Computed values

crystal & symmetry & system & method & bulk modulus [GPa] \\
\hline
LaPdSb$_2$ & #129 & at the lattice parameters of LaAgSb$_2$ & GGA-PBEsol & 65 \\
Ta$_3$SbN$_4$O$_4$ & #8 & - & PET-OMat-S (machine-learned potential) & 209 \\